DFT results

crystal  symmetry  case  functional  peak thermoelectric power factor per relaxation time at room temperature [×10¹⁰ W/(m K² s)]  peak thermoelectric power factor per relaxation time at 600 K [×10¹⁰ W/(m K² s)]  peak thermoelectric power factor per relaxation time at 900 K [×10¹⁰ W/(m K² s)]
tetragonal scheelite bismuth orthovanadate  #88  hole carriers  r2SCAN + spin-orbit coupling  32  54  62
BaFS₂Sc  #123  hole carriers  HSE06 + spin-orbit coupling  4.9  20  43